Task: estimate the GGA-PBEsol result for Cu2GaAlO4 in #164 (under biaxial strain of -1% in the (0001) plane) (remark: doubtful).
Answer: hole mass (harmonic mean over directions) 4.186 m_e

Q: What does RPBE give for ordered Cs0.5Na0.5Cl in #166 (remark: without LO-TO splitting)?
A: The top optical phonon is 144 cm⁻¹.

Task: estimate the PET-OMat-S (machine-learned potential) result for a two-dimensional (2D) nanosheet of NbWTe4 (+2% uniaxial strain along the shortest lattice vector).
Answer: energy relative to the unstrained cell 2.340 meV/atom and uniaxial stress, positive in tension 0.982 N/m

Q: What does GGA-PBEsol give for MgSc2Ga2 in #127 (under biaxial strain of +0.5% in the (001) plane)?
A: The density of states within about 0.2 eV of the Fermi level is 0.740 states/eV per atom, the energy relative to the unstrained cell is 0.115 meV/atom and the mean in-plane stress, positive in tension is 0.301 GPa.

Task: estimate the GGA-PBEsol result for LiAg2Bi in #225 (using the LiAg2Sb cell parameters).
Answer: mean distance to the nearest neighbour 2.874 Å and mean distance from the Bi site to its 8 nearest neighbours 2.874 Å

Q: What does PBE+U give for CaGdPtSi3 in #69?
A: The largest spin moment on one atom is 6.910 μB.

Task: estimate the HSE06@PBE result for K2TaNbO6 in #6 (under biaxial strain of -3% in the (001) plane).
Answer: calculated smallest direct gap 4.470 eV

Measurements on HgTe (cubic, F-43m) find a Debye temperature of 143 K.
Task: estimate the GGA-PBEsol result for rock-salt HgTe in Fm-3m.
Answer: transverse speed of sound in a polycrystal 1.412 km/s and elastic Debye temperature 157.4 K